Calculated properties

C₂GeSi (P3m1) was studied in OFR2, where its density of states within about 0.2 eV of the Fermi level equals 0.196 states/eV per atom.

Within MACE-MPA-0 (machine-learned potential), ZrTi₂Al₂ (P4/mbm) is found to have an energy of formation of -0.33 eV per atom.